{"compound": "BaPbCu₄O₆", "space_group": "C2/m", "method": "HSE06", "theoretical band gap [eV]": 0.00}
{"compound": "InGeSb", "space_group": "P2₁3", "system": "on the lattice of AuGeSb", "method": "optB88-vdW", "theoretical band gap [eV]": 0.00}
{"compound": "tilasite (CaMgAsO₄F)", "system": "at 4 GPa", "method": "rMS-RPBEl", "theoretical band gap [eV]": 4.59}
{"compound": "HfTiCu", "space_group": "I4mm", "method": "HSE06", "theoretical band gap [eV]": 0.00}
{"compound": "In₂SnGeAs₂", "space_group": "P1", "method": "HSE06", "theoretical band gap [eV]": 0.00}
{"compound": "Sc₂AgSi₂", "space_group": "P4/mbm", "method": "WC", "theoretical band gap [eV]": 0.00}
{"compound": "BaAu2O4", "space_group": "I41/a", "method": "TASK", "theoretical band gap [eV]": 1.96}
{"compound": "CoNiAgIr", "space_group": "Pmm2", "system": "-1% uniaxial strain along [010]", "method": "LDA", "theoretical band gap [eV]": 0.00}
{"compound": "AlIn₃N₄", "space_group": "P4̄3m", "method": "GW (G0W0@r2SCAN)", "theoretical band gap [eV]": 1.43}
{"compound": "TiPd₂Zn", "space_group": "P4/mmm", "method": "r2SCAN+D3(BJ)-ATM", "theoretical band gap [eV]": 0.00}
{"compound": "CrFeCoPb", "space_group": "F-43m", "method": "PBEsol+DMFT", "theoretical band gap [eV]": 0.00}
{"compound": "LaYCN₂O₂", "space_group": "P3m1", "system": "at 10 GPa", "method": "HISS+SOC", "theoretical band gap [eV]": 5.73}
{"compound": "TiNb₃Al₄", "space_group": "Pm", "method": "PBEsol", "theoretical band gap [eV]": 0.00}
{"compound": "Ba5SSe4", "space_group": "Immm", "system": "+1.6% uniaxial strain along [010]", "method": "optPBE-vdW", "theoretical band gap [eV]": 2.07}
{"compound": "SnPbSi₂S₆", "space_group": "P312", "method": "HISS", "theoretical band gap [eV]": 1.31}
{"compound": "PbO (lead monoxide)", "space_group": "Pnma", "system": "-3% biaxial strain in the (100) plane", "experimental value": "unstrained PbO (phase not stated): band gap 1.9 eV (298 K)", "method": "LDA (VWN)", "theoretical band gap [eV]": 1.54}
{"compound": "HfPt₂Ni", "space_group": "P4/mmm", "method": "HSE06", "theoretical band gap [eV]": 0.00}
{"compound": "SrAgBi", "space_group": "I41md", "system": "at 4 GPa", "method": "HSE06", "theoretical band gap [eV]": 0.00}
{"compound": "Ga₅P₄Sb", "space_group": "Cm", "method": "r2SCAN+D3(BJ)", "theoretical band gap [eV]": 1.08}
{"compound": "RhNiAg₄", "space_group": "Pmmm", "method": "PBEsol+SOC", "theoretical band gap [eV]": 0.00}
{"compound": "K2LiAgThO4", "space_group": "Cm", "method": "HSE06", "theoretical band gap [eV]": 3.75}
{"compound": "NbCdI₄", "space_group": "C2/m", "method": "r2SCAN+rVV10", "theoretical band gap [eV]": 0.00}
{"compound": "RbKAlF₅", "space_group": "Pmmm", "method": "HSE06", "theoretical band gap [eV]": 8.45}
{"compound": "Y₂RuNiZn", "space_group": "Imm2", "system": "+2% biaxial strain in the (001) plane, other dimensions held", "method": "PBEsol", "theoretical band gap [eV]": 0.00}